Calculated properties

When NbTe2 (C2/m) is measured, the density is 7.6 g/cm³. r²SCAN+D3(BJ) gives NbTe$_2$ (space group Fmm2) a density of 7.087 g/cm³, a mean distance to the nearest neighbour of 2.794 Å, a lattice constant a of 3.699 Å, a lattice constant b of 13.88 Å, a lattice constant c of 6.355 Å and a mean distance from the Te site to its 4 nearest neighbours of 3.005 Å.
SOGGA11 gives Sb$_2$S$_3$ (space group P2$_1$/m) a mean electron mass of 0.19 m_e.
r2SCAN gives TaNb2MoCo8 (space group P3m1) a net moment of 1.22 μB/atom.
MACE-MPA-0 (machine-learned potential) predicts that BeZnSe$_2$ (space group Cm) has a volume of 20.6 Å³/atom.
HSE06 predicts that CoNiAgCu (space group Pmm2) (+1% strain applied along the [001] axis) has a calculated band gap of 0.00 eV.
PBEsol predicts that Zr$_2$PtIr$_3$Si$_4$ (space group P$\bar{4}$m2) (at the lattice parameters of Zr$_2$PtNi$_3$Si$_4$) has a calculated band gap of 0.00 eV.
rev-vdW-DF2 predicts that Sn$_2$CuO$_3$ (space group Pmmn) has an energy of formation of -1.12 eV/atom.
PET-OMat-S (machine-learned potential) gives Zr2N2O (space group I4/mmm) a volume of 17.9 Å³/atom.
PET-OMAD-S (machine-learned potential) predicts that Mg$_4$Ag$_4$Bi$_3$Sb (space group I4mm) has an energy of formation of -0.16 eV/atom.
PBEsol predicts that CrNbCN (space group P4/mmm) has a density of states within about 0.4 eV of the Fermi level of 0.391 states/eV per atom and a largest spin moment on one atom of 2.314 μB.
PET-OMat-S (machine-learned potential) gives Zr2CoGe (space group P21/m) an energy of formation of -0.62 eV/atom.
r2SCAN gives LiMoPO (space group Pmma) (-1.2% isotropic strain within the (100) plane) a longest distance from P to its first shell of neighbours of 2.505 Å and a strain normal to the (100) plane of 0.633 %.
As measured, BiOF (P4/nmm) has a band gap of 3.4 eV. r²SCAN+SOC predicts that BiOF (space group R$\bar{3}$m) has a calculated band gap of 3.03 eV.
MACE-MPA-0 (machine-learned potential) predicts that W$_2$Ru$_5$Co (space group Amm2) has a shear modulus (Hill average) of 151.7 GPa, a Young's modulus (Hill average) of 396.9 GPa, a Poisson's ratio (Hill average) of 0.308, a longitudinal speed of sound in a polycrystal of 6.294 km/s, a transverse speed of sound in a polycrystal of 3.315 km/s and an elastic Debye temperature of 457.7 K.
PET-OMat-S (machine-learned potential) predicts that Pt$_3$C (space group P6$_3$22) has an elastic constant C44 of 60.13 GPa, a Poisson's ratio (Hill average) of 0.424, a longitudinal speed of sound in a polycrystal of 3.956 km/s, a transverse speed of sound in a polycrystal of 1.440 km/s and an elastic Debye temperature of 203.6 K.
SCAN+rVV10 gives Ir2Rh3Ag (space group P3m1) (-0.75% uniaxial strain along [0001]) a volume of 14.0 Å³/atom.